Q: What does DFT (PBEsol) give for monoclinic ScIn3Al2N6 (Cm, monoclinic)?
A: The minimum first-shell distance around In is 2.100 Å and the distance from In to its farthest first-shell neighbor is 2.190 Å.

Task: estimate the DFT (PBEsol) result for monoclinic In5Al3P7As (Cm, monoclinic).
Answer: minimum first-shell distance around In 2.527 Å and distance from In to its farthest first-shell neighbor 2.599 Å

Task: estimate the PBE+D3(BJ) result for monoclinic In2TeSe (Cm, monoclinic).
Answer: minimum first-shell distance around In 2.669 Å and distance from In to its farthest first-shell neighbor 2.855 Å

Q: What does DFT (PBE) give for monoclinic Ni2InSb (P2_1, monoclinic)?
A: The minimum first-shell distance around In is 2.625 Å and the distance from In to its farthest first-shell neighbor is 3.289 Å.

Task: estimate the DFT (PBEsol) result for monoclinic InGaSb2 (Cm, monoclinic).
Answer: minimum first-shell distance around In 2.792 Å and distance from In to its farthest first-shell neighbor 2.828 Å

Q: What does DFT (PBEsol) give for In6P5As (Pm)?
A: The minimum first-shell distance around In is 2.536 Å and the distance from In to its farthest first-shell neighbor is 2.619 Å.

Q: What does DFT (PBE) give for monoclinic Sr2InSbN4 (C2/m, monoclinic)?
A: The minimum first-shell distance around In is 2.384 Å and the distance from In to its farthest first-shell neighbor is 2.398 Å.

Task: estimate the DFT (PBEsol) result for monoclinic InSbTe3 (Cm, monoclinic).
Answer: minimum first-shell distance around In 2.795 Å and distance from In to its farthest first-shell neighbor 2.858 Å